Crystal, System, Theory, Remark, "Core-level Zr 3d5/2 binding energy (from the vacuum level of the adsorbate-free surface, calibrated to one measured line) [eV]"
hydroxylated monoclinic ZrO2(-111) surface (4.5 bridging OH/nm²), "surface Zr atom (bonded to 6 O, and to O of the adsorbate; 1.7 Å below the adsorbate-free surface's top heavy atom) beside intact adsorbed EtOH, θ = 0.75 nm⁻²", PBEsol ΔSCF on r2SCAN+rVV10 geometries, "its lab check passed, but had no case like this; its calibration, in a metal, may not carry over; a bond of the surface opens; less sure for a transition metal in a compound", 185.82